amorphous HfO₂ with 6.7 OH/nm², reaction Hf(NMe2)4 → HfC8H24N4(H)* (in which the surface's O-H bond parts, with what it took from the surface in brackets; Hf(NMe2)4 = tetrakis(dimethylamido)hafnium) at a full inhibitor layer of isopropanol (bound by iPrOH + OH* → C3H7O* + H2O; 5.0 per nm²), 1.19 nm² of surface per supercell | ωB97M-V//r2SCAN+rVV10 (remark: not checked against measurements; one patch of a glass that a learned potential made) | energy of the transition state with respect to the separated reactants: 1.22 eV | reaction barrier from the adsorbed state: 2.08 eV
clean (100) surface of TiN, reaction Co(CO)3(NO) → Co(CO)3* + NO*, surface cell area 1.16 nm², p = 10 Pa | transition-state theory on rev-vdW-DF2//r2SCAN+rVV10 (remark: this method missed its lab check on sticking probabilities; its electronic state is in doubt; the adsorbed molecule has a nearly broken bond; the saddle may be that of another motion; with estimated vibrations) | lg(k/s⁻¹) for the reaction starting from the adsorbed state, 250 °C: 2.8
methylated amorphous SiO₂ as a model for SiOCH, with 2.8 Si–CH₃ nm⁻² and 1.4 OH nm⁻², reaction O-H* + Ir(MeCp)(chd) → O-Ir(MeCp)(chd·H)* (Ir(MeCp)(chd) = (1,3-cyclohexadiene)(methylcyclopentadienyl)iridium), 1.45 nm² of surface per supercell | r2SCAN+rVV10 (remark: not checked against measurements; one patch of a glass that a learned potential made; the slab may have a lower form) | reaction energy from the separated reactants to the adsorbed products: -0.57 eV
bare Ru(0001), reaction Hf(NMe2)4 → C8H23HfN4* + H* (by C-H scission; Hf(NMe2)4 = tetrakis(dimethylamido)hafnium) at a full inhibitor layer of 1,2-ethanedithiol (bound by ethanedithiol → C2H5S2* + ½ H2; 3.2 per nm²), less one molecule per cell,, 1.57 nm² cell, gas at 10 Pa | transition-state theory on rev-vdW-DF2//r2SCAN+rVV10 (remark: not checked against measurements; with estimated vibrations) | lg(k/s⁻¹) for the reaction starting from the adsorbed state, 250 °C: 1.9
clean Cu(111) surface, reaction Ru(chd)(CO)3 → Ru(CO)3* + chd* (Ru(chd)(CO)3 = tricarbonyl(1,3-cyclohexadiene)ruthenium) at a full inhibitor layer of aniline (bound by aniline → C6H6N* + ½ H2; 5.4 per nm²), 1.48 nm² of surface per supercell | rev-vdW-DF2//r2SCAN+rVV10 (remark: not checked against measurements; a surface atom is drawn up, over an unknown barrier; from a constrained structure, not a true saddle) | energy of the transition state with respect to the separated reactants: 2.86 eV | reaction barrier from the adsorbed state: 3.26 eV | inhibitor-induced shift in transition-state energy (inhibited minus uninhibited surface, each at its best site): 3.38 eV
clean W(110) surface, (tert-butylimido)tris(dimethylamido)tantalum adsorbed on a full inhibitor layer of butanethiol (bound by BuSH → C4H9S* + ½ H2; 6.1 per nm²), 1.48 nm² of surface per supercell | r2SCAN+rVV10 (remark: not checked against measurements) | adsorption energy for molecular (undissociated) adsorption, negative if favourable: -0.59 eV